Computed values

## RbC2N7O6 [P-1]
DFT-r2SCAN results
elastic constant (C45): -0.3 GPa
elastic constant (C46): -0.2 GPa
elastic constant (C56): 0.0 GPa

## hexagonal sodium plutonium oxide Na5Pu3O12 [P-62m, No. 189]
DFT-r2SCAN results
magnetisation: 0.21 T
spin polarisation at Fermi level: 100 %

## triclinic Ba2CuF14MgNi2 [P-1, No. 2]
r2SCAN+U results
nearest neighbours (Ni–F): 1.75 Å
nearest neighbours (Cu–F): 1.89 Å
nearest neighbours (Mg–F): 2.03 Å
nearest neighbours (Ba–F): 2.60 Å

## monoclinic francium cerium fluoride Fr5Ce2F12 [C2/m, No. 12]
r2SCAN+U results
nearest neighbours (Ce–F): 2.28 Å
nearest neighbours (Fr–F): 2.80 Å

## Y2MnSi [Amm2]
DFT-r2SCAN results
mean interband ε2 from 800 to 2500 nm: 21

## monoclinic rubidium silver calcium fluoride RbAg2Ca2F7 [C2/m, No. 12]
DFT-r2SCAN results
electrons per atom (filled shells, Rb 4p): 6.0
band centre from the valence band top (filled shells, Rb 4p): -9.09 eV
electrons per atom (filled shells, Ag 4d): 9.9
band centre from the valence band top (filled shells, Ag 4d): -1.27 eV
electrons per atom (filled shells, F 2p): 5.8
band centre from the valence band top (filled shells, F 2p): -3.03 eV

## tetragonal strontium rhodium zinc silicide SrRhZnSi2 [I-4m2, No. 119]
DFT-r2SCAN results
theoretical band gap: 0.00 eV

## Ag2Au4Al [Cmmm]
DFT-r2SCAN results
theoretical band gap with spin-orbit coupling: 0.00 eV